Simulation summary

Q: What does r2SCAN meta-GGA give for MgAuZn2 (F-43m)?
A: The rms electron velocity at the Fermi level is 14.18 10⁵ m/s, the ω_p (E ∥ a) is 8.81 eV, the ħω_p,b is 8.81 eV and the c-axis plasma energy ħω_p is 8.81 eV.

Task: estimate the r2SCAN meta-GGA result for Na2SrN6 (Immm).
Answer: rms electron velocity at the Fermi level 3.18 10⁵ m/s, ω_p (E ∥ a) 2.56 eV, ħω_p,b 1.98 eV and c-axis plasma energy ħω_p 3.31 eV

Q: What does r2SCAN meta-GGA give for Sc3HfN4 (I4/mmm)?
A: The rms electron velocity at the Fermi level is 8.68 10⁵ m/s, the ω_p (E ∥ a) is 5.25 eV, the ħω_p,b is 5.25 eV and the c-axis plasma energy ħω_p is 4.74 eV.

Q: What does r2SCAN meta-GGA give for Zr5Te3I (Cm)?
A: The rms electron velocity at the Fermi level is 3.64 10⁵ m/s, the ω_p (E ∥ a) is 2.07 eV, the ħω_p,b is 2.67 eV and the c-axis plasma energy ħω_p is 2.07 eV.